crystal & symmetry & case & theory & remark & result \\
\hline
Al3 Mn2 & P4$_{1}$32 & Fe in dilute solid solution & r2SCAN & it replaces Mn & E$_{sol}$ at the solubility limit 0.18 eV; misfit volume ΔV -1.6 Å³ per solute atom; solute magnetic moment 2.0 Bohr magnetons \\
Fe5 O7 & Cm & - & r2SCAN+U & - & magnetization M 0.33 Bohr magnetons per atom \\
BaNi2(PO4)2 & R-3 & neutral Ni vacancy, Ni-rich & r2SCAN+U & - & change in total magnetic moment 0.0 Bohr magnetons \\
ferroelectric LiNbO$_{3}$ & R3c & substitutional Cr on the Li site & DD-RSH-CAM & further charges may be stable & charge-state transition level (+4/+3) referenced to the VBM 1.37 eV; charge-state transition level (+4/+3) under the CBM 4.84 eV; charge-state transition level (+3/+2) referenced to the VBM 1.61 eV; charge-state transition level (+3/+2) under the CBM 4.60 eV; charge-state transition level (+2/+1) referenced to the VBM 5.12 eV; charge-state transition level (+2/+1) under the CBM 1.08 eV \\